At the r2SCAN level, an H atom (of a hydroxyl; nearest O at 1.021 and 1.60 Å; its O has Ga at 2.05 Å (which has 5 O), In at 2.25 Å (3 O), In at 2.28 Å (6 O)) at interstitial H (charge -1; as a hydroxyl; nearest metals Ga at 2.3 Å, Ga at 2.5 Å, In at 2.6 Å, In at 3.1 Å and In at 3.2 Å) in amorphous mixed oxide of indium, gallium and zinc in the atomic proportions 3:2:1 (remark: such values missed their lab check, which had only other elements; a learned potential made the glass; metals trap two of the electrons, and in HSE06 such forms are almost never as stable as charge +1; includes a lasting rearrangement of the glass) shows a quadrupole coupling C_Q of ²H of 0.158 MHz and a field-gradient asymmetry η of 0.09.
At the HSE06 on r²SCAN geometries level, an H atom (neighbours In at 1.84 Å (which has 4 O), In at 1.93 Å (5 O); nearest O at 2.61 and 2.64 Å; H at 2.09 Å) at an O vacancy holding two H (charge 0; as two H on metals; the missing O was bonded to 3 In and 1 Zn; nearest metals In at 2.2 Å, Zn at 2.2 Å, In at 2.3 Å, In at 2.5 Å and Ga at 3.2 Å) in amorphous mixed oxide of indium, gallium and zinc in the atomic proportions 4:1:1 (remark: such values missed their lab check, which had only other elements; a learned potential made the glass) shows a quadrupole coupling C_Q of ²H of 0.049 MHz and a field-gradient asymmetry η of 0.50.
According to r2SCAN, an H atom (of a hydroxyl; nearest O at 0.997 and 1.57 Å; its O has Ga at 1.88 Å (which has 4 O), Ga at 1.91 Å (5 O)) at interstitial H (charge +1; as a hydroxyl; nearest metals Ga at 2.5 Å, Ga at 2.6 Å, Ga at 2.6 Å, Ga at 2.7 Å and Ga at 3.3 Å) in amorphous Ga-Zn mixed oxide with a molar Ga-to-Zn ratio of 5:1 (remark: such values missed their lab check, which had only other elements; a learned potential made the glass; includes a lasting rearrangement of the glass) has a quadrupole coupling C_Q of ²H of 0.194 MHz and a field-gradient asymmetry η of 0.05.
At the HSE06 on r²SCAN geometries level, an H atom (of a hydroxyl; nearest O at 0.982 and 1.81 Å; its O has Ga at 1.95 Å (which has 4 O), In at 2.23 Å (6 O); H at 2.26 Å) at an O vacancy holding two H (charge +2; as one H on metal and a hydroxyl; the missing O was bonded to 1 In and 2 Ga; nearest metals Ga at 1.8 Å, Ga at 1.9 Å, In at 2.3 Å, Ga at 3.1 Å and Ga at 3.3 Å) in amorphous In-Ga mixed oxide with a molar In-to-Ga ratio of 1:5 (remark: such values missed their lab check, which had only other elements; a learned potential made the glass) shows a quadrupole coupling C_Q of ²H of 0.238 MHz and a field-gradient asymmetry η of 0.08.
According to r2SCAN, an H atom (neighbours Ga at 1.55 Å (which has 3 O), Zn at 1.89 Å (3 O); nearest O at 2.32 and 2.70 Å; H at 2.15 Å) at an O vacancy holding two H (charge 0; as two H on metals; the missing O was bonded to 2 Ga and 1 Zn; nearest metals Zn at 1.7 Å, Ga at 2.3 Å, Ga at 2.3 Å, Zn at 3.4 Å and Ga at 3.4 Å) in amorphous Ga-Zn mixed oxide with a molar Ga-to-Zn ratio of 1:2 (remark: such values missed their lab check, which had only other elements; a learned potential made the glass) has a quadrupole coupling C_Q of ²H of 0.080 MHz and a field-gradient asymmetry η of 0.28.
According to LAK on r²SCAN geometries, an H atom (neighbours In at 1.83 Å (which has 5 O), In at 1.91 Å (5 O); nearest O at 2.45 and 2.56 Å) at interstitial H (charge -1; as H on metal; nearest metals In at 1.8 Å, In at 1.9 Å, Zn at 2.7 Å, Zn at 3.0 Å and In at 3.2 Å) in amorphous mixed oxide of indium, gallium and zinc in the atomic proportions 2:1:1 (remark: such values missed their lab check, which had only other elements; a learned potential made the glass; usually not the lowest form at this charge) has a quadrupole coupling C_Q of ²H of 0.058 MHz and a field-gradient asymmetry η of 0.39.
At the LAK on r²SCAN geometries level, an H atom (neighbours Zn at 1.60 Å (which has 3 O), Zn at 1.67 Å (3 O); nearest O at 2.65 and 2.68 Å) at interstitial H (charge -1; as H on metal; nearest metals Zn at 1.6 Å, Zn at 1.7 Å, Ga at 2.8 Å, Ga at 3.3 Å and Zn at 3.4 Å) in amorphous Ga-Zn mixed oxide with a molar Ga-to-Zn ratio of 1:1 (remark: such values missed their lab check, which had only other elements; a learned potential made the glass; usually not the lowest form at this charge; includes a lasting rearrangement of the glass) shows a quadrupole coupling C_Q of ²H of 0.061 MHz and a field-gradient asymmetry η of 0.60.
At the LAK on r²SCAN geometries level, an H atom (neighbours Zn at 1.67 Å (which has 2 O), Zn at 1.88 Å (3 O), Zn at 2.04 Å (4 O); nearest O at 2.52 and 2.64 Å) at an O vacancy holding two H (charge 0; as two H on metals; the missing O was bonded to 1 Ga and 3 Zn; nearest metals Zn at 1.6 Å, Ga at 2.0 Å, Zn at 2.2 Å, Zn at 2.3 Å and Ga at 3.3 Å) in amorphous Ga-Zn oxide (Ga:Zn = 1:5) (remark: such values missed their lab check, which had only other elements; a learned potential made the glass) shows a quadrupole coupling C_Q of ²H of 0.040 MHz and a field-gradient asymmetry η of 0.64.